DFT results

As measured, BeSe (sphalerite, F-43m) has a density of 4.315 g/cm³. As measured, BeSe (zincblende, F-43m) has a smallest direct gap of 5.5 eV (direct gap at zone centre). r²SCANh gives BeSe (beryllium selenide) [No. 10] a calculated minimum direct energy gap of 2.33 eV and a volumetric mass density of 4.46 g/cm^3. HSE06 gives KTl3MnV2TeO12 [No. 1] a calculated minimum direct energy gap of 2.63 eV. r²SCAN gives LiRhSiO4 [Pnma] a calculated minimum direct energy gap of 1.74 eV. r²SCANh predicts that W(AsO3)(AsO4) [No. 5] has a calculated minimum direct energy gap of 3.43 eV, a volumetric mass density of 5.07 g/cm^3 and a decomposition energy ΔEd (compound minus competing phases) of 88 meV atom⁻¹. HSE06 predicts that CdHfO3 [Pnma] has a calculated minimum direct energy gap of 4.06 eV. HSE06 gives Ru4SeS7 [No. 148] a calculated minimum direct energy gap of 1.90 eV and a calculated Eg^SOC of 1.57 eV. r²SCAN gives KNa2AuO2 [C2/c] a calculated minimum direct energy gap of 2.23 eV. HSE06 gives Li4Sr3Si2N6 [No. 12] a calculated minimum direct energy gap of 3.23 eV and a calculated Eg^SOC of 3.21 eV.